Computed values

According to PBE, the (111) bcc In surface (9.7 Å film) (remark: doubtful) has a density of states within about 0.2 eV of the Fermi level of 0.413 states/eV per atom.
According to PBE, InAlNSb (R3m, #160) has a density of states within about 0.2 eV of the Fermi level of 0.243 states/eV per atom.
At the PBE level, the (010) surface of PtPdGeSi (P21/m) (7.2 Å film) shows a density of states within about 0.2 eV of the Fermi level of 0.365 states/eV per atom.
At the PBE level, the (001) surface of CoNi2Si6 (Immm) (11.4 Å film) shows a density of states within about 0.2 eV of the Fermi level of 0.231 states/eV per atom.
According to WC, AuCu3-type MgPd3 has a density of states within about 0.2 eV of the Fermi level of 0.988 states/eV per atom and a mean Fermi velocity of 3.586 10⁵ m/s.
According to LDA, the Ni-Sn compound Ni3Sn4 (C2/m, #12) has a density of states within about 0.2 eV of the Fermi level of 0.424 states/eV per atom.
At the PBE level, the (111) fluorite-type NiSi2 surface (9.4 Å film) shows a density of states within about 0.2 eV of the Fermi level of 0.349 states/eV per atom.
At the PBEsol level, the scandium gold germanide ScAuGe (P63mc, #186) (remark: doubtful) shows a density of states within about 0.2 eV of the Fermi level of 0.182 states/eV per atom.